First-principles data

unpassivated clean InP(110) surface, reaction Zn(CH3)2(g) → ZnCH3* + CH3* (dissociative adsorption; ZnCH3 goes to the P atom and CH3 to the In atom) at two bonded surface atoms (bare In and bare P), surface supercell of 1.47 nm²
functional: r2SCAN+rVV10
net charge of the reacting P atom from Bader analysis of the transition state: -1.02 e
net charge of the reacting In atom from Bader analysis of the transition state: 1.00 e
net charge of the reacting Zn atom from Bader analysis of the transition state: 0.75 e
net charge of the reacting C atom from Bader analysis of the transition state: -0.46 e